Simulation summary

Y₂Sc₄AlN₇ (yttrium scandium aluminum nitride) [R3m, #160] by LAK (remark: doubtful: it includes the strain energy of another functional's geometry) -> heat of formation -1.83 eV/atom
AsVSe₂Te₂ [P2/m, #10] by PBE+D3(BJ) -> heat of formation -0.23 eV/atom
ScB7N8 [P-6m2] by DFT-LDA (remark: doubtful: it includes the strain energy of another functional's geometry) -> heat of formation -0.79 eV/atom
ordered GaTe₀.₂₅Se₀.₇₅ [P3m1, #156] by PBE+D3(BJ) -> heat of formation -0.48 eV/atom
ScGaO3 [C2/m] by DFT-LDA (remark: doubtful: it includes the strain energy of another functional's geometry) -> heat of formation -2.95 eV/atom
BiAlO₃ (bismuth aluminum oxide) [R3̄c, #167] by PBE+D3 (remark: doubtful: it includes the strain energy of another functional's geometry) -> heat of formation -1.99 eV/atom
TiPtSe4 [P-3m1] by rev-vdW-DF2 -> heat of formation -0.75 eV/atom
TiSnS2Se2 [P3m1] by PBE+D3(BJ) -> heat of formation -0.83 eV/atom
PbSiCSn [R3m, #160] by rVV10 -> heat of formation 0.21 eV/atom
intermetallic ZrTaAl₄ [Imma, #74] by MACE-MPA-0 (machine-learned potential) -> heat of formation -0.37 eV/atom
ZnSnO₃ (zinc tin oxide) [C2/m, #12] by MACE-MPA-0+D3(BJ) (machine-learned potential) -> heat of formation -1.75 eV/atom
HfPtS₂Te₂ [Cm, #8] by PET-MAD-S 1.6 (machine-learned potential) -> heat of formation -0.86 eV/atom